Q: What does r2SCAN give for interstitial Pd at the perfect screw dislocation in Si [Fd-3m] (Burgers vector 1/2⟨110⟩, line along ⟨110⟩, core structure: glide set, reconstructed with a double period, one defect per 15.4 Å of line)?
A: The distance from Pd to its nearest atom (in the bulk, charge 0) is 2.46 Å, the Löwdin charge of Pd (in the bulk, charge 0) is 0.43 e and the relaxation volume (in the bulk, charge 0) is 7.8 Å³.